DFT results

When Sr2Pt3AgSb4 (P-4m2, tetragonal) is calculated with DFT-r2SCAN, the atomic volume is 23.9 A^3/atom.
When NaDyIn2Cl6 (R3, rhombohedral) is calculated with r²SCAN+rVV10, the atomic volume is 28.4 A^3/atom.